According to r2SCAN+rVV10, Li₆CdCl₈ [Fm3̄m] has a bulk modulus B of 33 GPa.
According to r2SCAN meta-GGA, TiTaN [P3m1] has an E_f of -1.3 eV per atom.
According to r2SCAN meta-GGA, a neutral S vacancy in Sc5SiS4 [I4/m] has a M_tot(with vacancy) − M_tot(pristine) of 0.00 μ_B.
At the r2SCAN meta-GGA level, Tc₃Ni₇(112̄) surface [C2/m] (remark: on (11−2), next to Ni and Tc) shows an E_ads(dissociated H₂, adjacent fragments, r2SCAN) of -1.29 eV.
At the r2SCAN meta-GGA level, Li₂PrGe₂(112) surface [I4/mmm] shows a surface energy per unit area of 0.9 J/m^2.
At the r2SCAN meta-GGA level, Mg₃₆CoIr₁₇ [P4/mmm] (remark: with spin-orbit coupling) shows an energy above the lowest-energy combination of other phases of 41 meV/atom.
According to r2SCAN meta-GGA, the (20-21) surface of LiNi6Si4 [P-6m2] has an adsorption energy of the undissociated H₂O molecule with the r²SCAN meta-GGA of -0.64 eV.
At the r2SCAN meta-GGA level, La₃Cu₄ [Cmcm] shows a density of 7.25 g/cm³, an energy above the lowest-energy combination of other phases of 38 meV/atom, a cohesive energy of 4.05 eV per atom and a density of states at the Fermi level of 0.82 per eV per atom.
At the r2SCAN meta-GGA level, the (103) surface of Ti2NbPd [P4/mmm] shows a work function φ of 4.0 eV.
At the r2SCAN meta-GGA level, Ti₈Mo₂Rh [C2/m] shows a density of 6.33 g/cm³, an energy above the lowest-energy combination of other phases of 31 meV/atom, a cohesive energy of 5.12 eV per atom and a density of states at the Fermi level of 0.98 per eV per atom.
At the GGA-PBEsol level, Heusler Ni₂VAl shows a density of 6.89 g/cm³, an energy above the lowest-energy combination of other phases of 57 meV/atom and a density of states at the Fermi level of 0.90 per eV per atom.
At the the study of a defect (r2SCAN+rVV10, against HSE06's band edges) level, H at an interstitial site (Hᵢ) in Ag₂HgSiTe₂Se₂ [C2] shows a defect formation energy at mid-gap under the most favorable growth conditions of 1.34 eV.
According to r2SCAN meta-GGA, Ba₂MgAs₂ [Ibam] has an average volume per atom of 32 Å3/atom.
According to RPBE, Ga₃Ge(211) surface [Fm3̄m] (remark: on (211), nearest to Ga) has a dissociative chemisorption energy of CO₂ with fragments on neighbouring sites at the RPBE level of 0.83 eV.
According to r2SCAN meta-GGA, the (111) surface of Mn2Fe21B6 [Fm-3m] (remark: on (111), next to Fe and Mn) has an E_ads(dissociated H₂, adjacent fragments, r2SCAN) of -1.38 eV.
At the r2SCAN meta-GGA level, a neutral Zn vacancy defect (Vac_Zn) in Rb₂Zn₅As₄ [Cmcm] shows a M_tot(with vacancy) − M_tot(pristine) of 0.00 μ_B.
According to r2SCAN meta-GGA, Gd3Co2Ge7 [Cmmm] has a maximum magnetic moment on an individual atom of 7.12 μ_B, a spontaneous magnetization of 0.00 T, a magnitude of the spin polarization at the Fermi level of 0.00 % and an energetic preference for ferromagnetism over the lowest-lying alternative ordering of -11 meV per magnetic atom.
According to r2SCAN meta-GGA, Y₃Ag₄Al₄ [Immm] has an average volume per atom of 21 Å3/atom.
At the G0W0@r2SCAN (with r2SCAN's spin-orbit coupling added) level, LiLa(CO3)2 [C2/c] shows a calculated min. direct gap (G0W0, incl. SOC) of 8.79 eV and a lowest direct bandgap relative to the fundamental bandgap (one-shot GW with spin-orbit interaction) of 0.20 eV.
At the r2SCAN meta-GGA level, EuNb₈O₁₄ [Pbam] shows an E_f of -2.8 eV per atom.
According to r2SCAN meta-GGA, Gd₄Bi₃(211) surface [I4̄3d] has an adsorption energy of the undissociated H₂ molecule with the r²SCAN meta-GGA of -0.23 eV.
At the r2SCAN meta-GGA level, Zr₃O₄Te₂ [I4/mmm] shows a magnetic moment of 0.0 Bohr magnetons per atom.
According to RPBE, the (01-12) surface of ZnPbBiAs [R3m] has a surface energy per unit area of 0.1 J/m^2.
At the r2SCAN, against HSE06's band edges level, substitutional Y on the Zr site (Y_Zr) in MgZrO₃ [R3c] shows an energy of the defect's acceptor level (E_VBM = 0) of 1.26 eV and a distance of the deepest charge transition level from the closer band edge of 1.26 eV.